Li2CaTeI2 (R3m, #160) / r2SCAN+rVV10 with independent particles and HSE06's gap, where absorption reaches 1 per μm (remark: by direct transitions alone, 0.75 eV above the indirect gap) / photon energy at which absorption reaches 1 per μm: 4.55 eV
KScO2 (R-3m, #166) / r2SCAN+rVV10 with independent particles and HSE06's gap, where absorption reaches 1 per μm (remark: by direct transitions alone, 0.53 eV above the indirect gap) / photon energy at which absorption reaches 1 per μm: 5.90 eV
NaInSe2 (R-3m, #166) / r2SCAN+rVV10 with independent particles and HSE06's gap, where absorption reaches 1 per μm (remark: by direct transitions alone, 0.61 eV above the indirect gap) / photon energy at which absorption reaches 1 per μm: 2.45 eV
tellurantimony (Sb2Te3) / r2SCAN+D4 with independent particles and r2SCAN+D4's gap, where absorption reaches 1 per μm / photon energy at which absorption reaches 1 per μm: 0.52 eV
Cs2TlBiH2 (Imm2, #44), gap: own, wavelength: 589, thickness: 500 / r2SCAN with independent particles and r2SCAN's gap, where absorption reaches 1 per μm (remark: by direct transitions alone, 0.13 eV above the indirect gap) / photon energy at which absorption reaches 1 per μm: 0.91 eV
KTe (P63/mmc, #194) / an independent-particle absorption spectrum (r2SCAN, shifted to HSE06's gap) / photon energy at which absorption reaches 1 per μm: 1.50 eV / electronic permittivity by independent particles: 4.56 / spread of the onset of absorption between polarisations: 0.40 eV / theoretical height of the onset of absorption above the band gap: 0.04 eV
Cs2CdI2Cl2 (I4/mmm, #139), gap: HSE06, wavelength: 589, thickness: 500 / r2SCAN+rVV10 with independent particles and HSE06's gap, where absorption reaches 1 per μm / photon energy at which absorption reaches 1 per μm: 3.68 eV
ZnTe2O5 (Pbcn) / r2SCAN with independent particles and HSE06's gap, where absorption reaches 1 per μm (remark: 0.48 eV above the gap) / photon energy at which absorption reaches 1 per μm: 3.82 eV